DFT results

crystal; case; theory; remark; energy above the wurtzite phase [meV per formula unit]
NaCl-type AlN with 16.7% Be and 16.7% Ge substitution on the cation sublattice; stress-free, one quasi-random Al32Be8Ge8N48 cell; HSE06 on r2SCAN+rVV10 geometries; the same calculation in r2SCAN+rVV10 missed its lab check; 493.6
(Ca, O)-codoped rock-salt Al0.75Sc0.25N with 2.08% of the cations replaced by Ca and 2.08% of the anions by O; stress-free, one quasi-random Al35Sc12CaN47O cell; DFT (PBEsol); the same calculation in r2SCAN+rVV10 missed its lab check; 83.5
zb-Zn0.67Mg0.33O:Ga with Ga on 8.33% of cation sites and compensating cation vacancies on 4.17%; stress-free, one quasi-random Zn26Mg16Ga4O48 cell; DFT-LDA; not checked against measurements; 30.9
Ca-Ge co-doped h-BN-like AlN (4.17% Ca, 4.17% Ge of cation sites), constrained to be planar; stress-free, one quasi-random Al44Ca2Ge2N48 cell; DFT (PBEsol); not checked against measurements; 204.1
layered hexagonal (held flat) AlN with Hf on 2.08% of the cation sites and C on 2.08% of the anion sites; stress-free, one quasi-random Al47HfCN47 cell; DFT-LDA; not checked against measurements; 171.9
AlN:Si,C (layered hexagonal, planarity enforced, Si = 4.17% of cations, C = 4.17% of anions); stress-free, one quasi-random Al46Si2C2N46 cell; r2SCAN+rVV10; not checked against measurements; 244.9
NaCl-type AlN with 8.33% B and 8.33% La substitution on the cation sublattice; stress-free, one quasi-random Al40B4La4N48 cell; HSE06 on r2SCAN+rVV10 geometries; the same calculation in r2SCAN+rVV10 missed its lab check; 418.6
NaCl-type AlN with 37.5% Mg and 12.5% Mo substitution on the cation sublattice; stress-free, one quasi-random Al24Mg18Mo6N48 cell; DFT (r2SCAN); "the same calculation in r2SCAN+rVV10 missed its lab check; an electronic state is unsure; a structure has almost no gap, so the k-mesh may be too coarse"; 35.8
layered hexagonal (held flat) Al0.67Sc0.33N with Zn on 2.08% of the cation sites and Si on 2.08% of the cation sites; stress-free, one quasi-random Al30Sc16SiZnN48 cell; DFT-LDA; not checked against measurements; 36.3
zinc blende GaN with Li on 8.33% of the cation sites and Zr on 16.7% of the cation sites; stress-free, one quasi-random Ga36Zr8Li4N48 cell; r2SCAN+rVV10; not checked against measurements; 79.8
rock salt Al0.67Sc0.33N with Ca on 4.17% of the cation sites and Ti on 4.17% of the cation sites; stress-free, one quasi-random Al28Sc16Ti2Ca2N48 cell; HSE06 on r2SCAN+rVV10 geometries; the same calculation in r2SCAN+rVV10 missed its lab check; 99.1
layered hexagonal (held flat) BeO with Zn on 25% of the cation sites; stress-free, one quasi-random Be36Zn12O48 cell; HSE06 on r2SCAN+rVV10 geometries; not checked against measurements; 237.7
Ce-substituted Zn0.67Mg0.33O in the rocksalt structure (cation-site occupancy: 4.17% Ce, 4.17% compensating vacancies); stress-free, one quasi-random Zn28Mg16Ce2O48 cell; DFT (PBEsol); the same calculation in r2SCAN+rVV10 missed its lab check; 25.7
Cd-doped layered hexagonal ZnS (41.7% of cation sites, layers held flat); stress-free, one quasi-random Zn28Cd20S48 cell; DFT-LDA; not checked against measurements; 287.9
NaCl-type AlN with 4.17% Ga and 4.17% Lu substitution on the cation sublattice; stress-free, one quasi-random Al44Ga2Lu2N48 cell; r2SCAN+rVV10; this method missed its lab check; 338.9
rock salt ZnO with S on 4.17% of the anion sites; stress-free, Zn48O46S2 cell; DFT (PBEsol); the same calculation in r2SCAN+rVV10 missed its lab check; 257.0